reaction Hf(NH2)CpCl* → Hf(HCl)Cp(NH)* on Hf/N-terminated HfN(100) by harmonic transition-state theory on rev-vdW-DF2 (remark: this method missed its lab check on barriers; the path's real top is probably higher; probably too high; only an estimate, as no saddle converged) => log10 kf(200 °C) in s⁻¹ -18.5, log10 kf(300 °C) in s⁻¹ -12.9, log10 kf(400 °C) in s⁻¹ -8.9